Simulation summary

formula; space group; system; theory; remark; result
monoclinic arsenic telluride; -; Pt substituting for As (Pt(As)), 4i Wyckoff site, 6 Te neighbours, mean distance 2.87 Å; r2SCAN+rVV10; this charge state isn't settled; Bader charge of the Pt atom (defect charge -1) -0.38 e
hexagonal lanthanum oxide; P-3m1; Pt substituting for La (Pt(La)); r²SCAN; -; "Bader charge of the Pt atom (defect charge +6) 2.01 e; Bader charge of the Pt atom (defect charge +5) 1.91 e; Bader charge of the Pt atom (defect charge +4) 1.74 e; Bader charge of the Pt atom (defect charge +2) 1.73 e; Bader charge of the Pt atom (defect charge +1) 1.49 e; Bader charge of the Pt atom (defect charge -1) 0.74 e"
ScAl₇N₈; Cm; Pt substituting for Al (Pt(Al)), ordered alloy, Wyckoff position 2a, coordinated by 4 N at an average distance of 1.91 Å; r²SCAN; this charge state isn't settled; "Bader charge of the Pt atom (defect charge +1) 0.86 e; Bader charge of the Pt atom (defect charge -1) 0.27 e"
FeSi-type RuSi; P213; interstitial Pt; r²SCAN; this charge state isn't settled; Bader charge of the Pt atom (defect charge 0) -2.24 e